Calculated properties

When indium (In) [Im-3m] is calculated with HSE, the near-Fermi-level density of states (DOS, window half-width ≈ 0.4 eV) is 0.377 states/eV per atom.